Crystal & System & Theory & Remark & Estimated outward kinetic energy E$_k$ retained by HfF$_5$ after ejection by a recoil of 18.83 eV [eV] & Estimated outward kinetic energy E$_k$ retained by HfF$_5$ after ejection by a recoil of 30.73 eV [eV] \\
\hline
rearranged form of amorphous HfO2 with F, then modified (O replaced by 2 F: 3.3 per nm²) & recoil ejection of HfF from the surface, outward-normal kick to the whole HfF group, 1 Hf-O and 5 Hf-F bonds to the surface, Hf 2.21 Å below the highest atom, 1.19 nm² cell, 0 K & r²SCAN molecular dynamics & not checked against measurements; a learned potential made the glass & 3.21 & 12.55 \\